| Crystal | Space group | Functional | Result |
|---|---|---|---|
| PbScO(AsO4) | C2/c, No. 15 | r2SCAN with spin–orbit coupling | spin-splitting energy ΔE (VB) 0.00 meV; k-linear spin-splitting coefficient of the valence band 0.00 eV Å; CB spin splitting 0.00 meV; CB spin-splitting coefficient α 0.00 eV Å |
| In4Br7 | C2/c, No. 15 | r2SCAN with spin–orbit coupling | spin-splitting energy ΔE (VB) 0.00 meV; k-linear spin-splitting coefficient of the valence band 0.00 eV Å; CB spin splitting 0.00 meV; CB spin-splitting coefficient α 0.00 eV Å |
| bismuth oxide iodate | Pca2_1, No. 29 | r2SCAN with spin–orbit coupling | spin-splitting energy ΔE (VB) 17 meV; CB spin splitting 44 meV; CB spin-splitting coefficient α 0.31 eV Å |
| C15H14N4O6 | P-1 | r2SCAN with spin–orbit coupling | spin-splitting energy ΔE (VB) 0.00 meV; k-linear spin-splitting coefficient of the valence band 0.00 eV Å; CB spin splitting 0.00 meV; CB spin-splitting coefficient α 0.00 eV Å |
| zinc pyroarsenate | C2/c, No. 15 | r2SCAN with spin–orbit coupling | spin-splitting energy ΔE (VB) 0.00 meV; k-linear spin-splitting coefficient of the valence band 0.00 eV Å; CB spin splitting 0.00 meV; CB spin-splitting coefficient α 0.00 eV Å |
| LiTl3F4 | Pmn2_1, No. 31 | r2SCAN with spin–orbit coupling | spin-splitting energy ΔE (VB) 3 meV; k-linear spin-splitting coefficient of the valence band 0.06 eV Å; CB spin splitting 47 meV |
| Cs7SbH2Br2 | Imm2, No. 44 | r2SCAN with spin–orbit coupling | spin-splitting energy ΔE (VB) 1 meV; CB spin splitting 0.00 meV |
| CdGa4P4S | R3m | r2SCAN with spin–orbit coupling | spin-splitting energy ΔE (VB) 0.00 meV; CB spin splitting 0.00 meV |
| C8H7ClFNO | Cc | r2SCAN with spin–orbit coupling | spin-splitting energy ΔE (VB) 0.00 meV; CB spin splitting 0.00 meV |
| Sr4ZrTi3O12 | Pmmm, No. 47 | r2SCAN with spin–orbit coupling | spin-splitting energy ΔE (VB) 0.00 meV; k-linear spin-splitting coefficient of the valence band 0.00 eV Å; CB spin splitting 0.00 meV; CB spin-splitting coefficient α 0.00 eV Å |
| LiCa2TcN4 | Pmn2_1, No. 31 | r2SCAN with spin–orbit coupling | spin-splitting energy ΔE (VB) 5 meV; CB spin splitting 0.00 meV |
| CoPaTe2 | P1, No. 1 | r2SCAN with spin–orbit coupling | spin-splitting energy ΔE (VB) 220 meV; k-linear spin-splitting coefficient of the valence band 0.98 eV Å; CB spin splitting 100 meV |